Calculated properties

Mo₁ on 1.5% biaxially strained (tensile) graphene by r2SCAN+rVV10 (remark: this method missed its lab check on metal adatoms; functionals disagree on its spin) => adsorption energy from the free atom (negative if bound) -0.346 eV